DFT results

ZB gallium monoarsenide, temperature: 300, bands: hse06, carriers: electrons, doping: 18 by AMSET (r2SCAN's bands fitted to HSE06's, without spin-orbit coupling) => S (AMSET, n-type, 10¹⁸ cm⁻³, 300 K) -168 μV K⁻¹, peak n-type thermoelectric power factor S²σ at room temperature from AMSET 13.6 μW/(cm K²), maximum n-type power factor along the best axis at room temperature (AMSET) 13.6 μW/(cm K²), ratio of the maximum n-type power factor along the best axis to the worst-axis power factor at the same carrier concentration (AMSET, 300 K) 1.0, peak n-type ZT at room temperature with an assumed lattice thermal conductivity 0.32